Within r2SCAN, Fe₂In₃Ga₃S₁₂ (space group P6₃, hexagonal) is found to have a highest magnetic moment on any atom of 3.31 μB, a saturation magnetization of 0.00 T and an absolute DOS spin polarization at E_F of 0.0 %.